First-principles data

MoO2Cl2 adsorbed on a full inhibitor layer of aniline (bound by aniline → C6H6N* + ½ H2; 4.3 per nm²), less one molecule per cell, on clean NiAl(110) surface (surface cell area 0.92 nm², p = 10 Pa) was studied in transition-state theory on rev-vdW-DF2//r2SCAN+rVV10 (remark: not checked against measurements; with estimated vibrations), where its log10 of the equilibrium site occupancy (fraction of sites) by the intact molecule at 400 °C, neglecting reactions equals -0.5.
Within r2SCAN+rVV10, the reaction C2H5O* + H2O → EtOH + OH* at a full inhibitor layer of ethanol (bound by EtOH + OH* → C2H5O* + H2O; 4.7 per nm²) on amorphous Ta<sub>2</sub>O<sub>5</sub> with 4.7×10¹⁴ OH/cm² (cell footprint 1.27 nm²) (remark: this method missed its lab check on layers' densities and losses; one patch of a glass that a learned potential made; the slab has a lower form) is found to have an activation barrier relative to the adsorbed state of 0.67 eV, an E<sub>TS</sub> − E(separated reactants) of -0.03 eV, a reaction energy before product desorption, relative to the separated reactants of -0.35 eV, a reaction energy to the fully separated products, referenced to the separated reactants of 0.33 eV and an energy cost of desorbing the volatile by-product of 0.68 eV.
The reaction [C4H9S]* + Hf(NMe2)4 → NMe2* + [C4H9S]Hf(NMe2)3 (Hf(NMe2)4 = tetrakis(dimethylamido)hafnium) at a full inhibitor layer of butanethiol (bound by BuSH → C4H9S* + ½ H2; 5.0 per nm²) on Mo(110) with a (2×1) overlayer of 0.5 ML O in threefold hollow sites (surface cell area 1.82 nm², p = 10 Pa) was studied in transition-state theory on optB88-vdW//r2SCAN+rVV10 (remark: not checked against measurements; from a constrained structure, not a true saddle; the final products' energy is unknown; with estimated vibrations), where its log10 of the site-normalized net reaction rate in s⁻¹ at 150 °C, with competing channels neglected equals -39.0, its log10 of the site-normalized net reaction rate in s⁻¹ at 250 °C, with competing channels neglected equals -33.0 and its log10 of the site-normalized net reaction rate in s⁻¹ at 350 °C, with competing channels neglected equals -28.9.
The reaction HfCl4 → HfCl3* + Cl* at a full inhibitor layer of 1,2-ethanedithiol (bound by ethanedithiol → C2H5S2* + ½ H2; 3.2 per nm²), less one molecule per cell, on pristine Ru(0001) (cell footprint 1.57 nm²) was studied in optB88-vdW//r2SCAN+rVV10 (remark: not checked against measurements), where its reaction energy before product desorption, relative to the separated reactants equals -2.68 eV.